DFT results

Task: estimate the r2SCAN+rVV10 result for the etch step (*Ge)(*GeH)(*Si)Si(OH) + HCl(g) → (*GeH)(*Si)SiCl(OH) + *GeH (HCl breaking the Si-Ge back bond) on Si₀.₅Ge₀.₅(100) surface with OH on the Si atom and H on the Ge atom of every dimer, on alternating sides of the dimer row (attack on the 2.39 Å bond of Si, initial distances to O, Si, Ge and Ge of 1.66, 2.36, 2.39 and 2.47 Å respectively, 1.22 nm² slab cell) (remark: not checked against measurements; one random arrangement of the alloy).
Answer: adsorption energy before reaction (negative if bound) -0.50 eV and reaction energy (from the separated reactants to the product) -0.40 eV

Task: estimate the RPBE//r2SCAN+rVV10 result for the reaction Hf(C2H5)* + F* + C2H6(g) → Hf(C2H5)2* + HF(g) at a top Hf atom (originally bonded to 6 F) on amorphous HfOF₂ (cell area 1.39 nm²) (remark: not checked against measurements; a state may be metastable; one site of one small amorphous model).
Answer: reaction energy of the ligand's uptake 3.21 eV

Q: What does harmonic transition-state theory on optB88-vdW//rev-vdW-DF2 give for the reaction N2H4* → 2 NH2* on Rh(111) precovered with 2.5 Me-amd per nm² (1.57 nm² cell, Me-amd: N,N'-dimethylacetamidinate) (remark: the same calculation in rev-vdW-DF2 missed its lab check on clean surfaces' barriers; any barrier to entering the layer is left out)?
A: The log10 of the reaction probability per collision from the gas (300 °C, if the layer doesn't block it) is 0.0.

Q: What does HSE06 give for F on O's site next to N on O's site in HfSiO4 (I41/amd) (charge +1, spin 1/2, about Cs symmetry)?
A: The net spin on all the F atoms is 0.00 electrons, the net spin on all the Hf atoms is -0.01 electrons, the net spin on all the N atoms is 0.87 electrons, the net spin on all the O atoms is 0.13 electrons and the net spin on all the Si atoms is 0.01 electrons.

Task: estimate the r2SCAN result for Si3Ge (P-4m2) with Pb on 3.12% of the Ge sites (3.8×10²⁰ cm⁻³) (ordered alloy, periodic array of neutral dopants, at the undoped r2SCAN lattice, no spin-orbit coupling) (remark: not checked against measurements).
Answer: energy of the conduction valley at 0.33 of the way from Γ to Z relative to the band edge (undoped host) 0.189 eV and change on doping in the energy of the conduction valley at 0.33 of the way from Γ to Z relative to the band edge 0.022 eV

Q: What does r2SCAN on r2SCAN+rVV10 geometries give for a C atom (bonded to 3 H and C; 5.2 Å above the adsorbate-free surface's top heavy atom; one of 3 alike) of intact adsorbed Hf(NEtMe)4 on amorphous Al2O3 with 7.2 OH per nm² (coverage 0.45 per nm²) (remark: one small patch, and a learned potential made the glass; the surface is metastable, as it has a lower form; at best metastable, as a reacted form is lower)?
A: The Bader charge of C (ground state) is -0.07 e, the Bader charge of C (with the core hole, counting its charge) is -1.08 e, the adsorbate's gain of Bader electrons with the core hole (which overstates the charge transfer) is 0.07 and the range of the initial-state C 1s shifts over the like atoms (highest less lowest) is 0.06 eV.

Q: What does harmonic transition-state theory on r2SCAN+rVV10//rev-vdW-DF2 give for the reaction HI* → H* + I* on Mo(110) precovered with 3.6 PF3 per nm² (1.12 nm² cell) (remark: the same calculation in rev-vdW-DF2 missed its lab check on clean surfaces' barriers; any barrier to entering the layer is left out; the saddle is mainly another motion than the bond's breaking)?
A: The log10 of the reaction probability per collision from the gas (300 °C, if the layer doesn't block it) is 0.0.

Task: estimate the r2SCAN on r2SCAN+rVV10 geometries result for reacted atomic S (turned into CH3S (with CH3 from the slab, on Si)) on (101) face of alpha-cristobalite SiO₂ with 2.4 O-bound trimethylsilyl groups and 2.4 OH groups per square nanometre (surface coverage 0.61 nm⁻²) (remark: one of several forms of this termination; other products may be lower).
Answer: shift of the vacuum level by the adsorbate (relative to the adsorbate-free surface) 0.14 eV

Task: estimate the r2SCAN + T-matrix and Boltzmann transport result for Cᵢ in zinc blende InP (F-43m) (defects of charge +2, ignoring scattering from mobile carriers) (remark: this method missed its lab check on dopants that give free carriers; the defect's scattering is probably a little low).
Answer: lattice thermal conductivity at 300 K (1e17 defects/cm³) 62.3 W/(m K), lattice thermal conductivity at 300 K (1e18 defects/cm³) 52.4 W/(m K), lattice thermal conductivity at 300 K (1e19 defects/cm³) 32.4 W/(m K) and lattice thermal conductivity at 300 K (1e20 defects/cm³) 14.7 W/(m K)

Task: estimate the r2SCAN result for an O atom (bonded to 3 Ga at 1.85 to 1.89 Å) (the higher in coupling of 2 such) in amorphous Ga₂O₃ (melt-quench model no. 8, without defects) (remark: such values missed their lab check; a learned potential made the glass).
Answer: quadrupole coupling C_Q of ¹⁷O 6.38 MHz and field-gradient asymmetry η 0.31

Q: What does HISS give for Si_2O≡Si dangling bond near the Si(001)/HfO₂ interface (0.4 Å into the Si from interface 1, the upper (001) face of Si against HfO2, total charge 0, reaction: Si• + HCl → Si-Cl + H) (remark: one path at one site in one model; an end point may not be fully relaxed; not checked against measurements)?
A: The reaction energy from separated reactants to separated products is 0.62 eV.

Task: estimate the HSE06 result for S_O–W_Hf in baddeleyite-type HfO₂ (charge +1, spin 1/2, on the O site with 4 Hf at a mean 2.20 Å, about C1 symmetry, nucleus: W with 6 O at 1.86 to 2.37 Å and 1 S at 2.27 Å, part of the defect and with the most spin).
Answer: net spin on the atom (in its Voronoi cell) 0.742 electrons, net s spin on the atom (in its PAW sphere) 0.043 electrons, net p spin on the atom (in its PAW sphere) 0.003 electrons and net d spin on the atom (in its PAW sphere) 0.714 electrons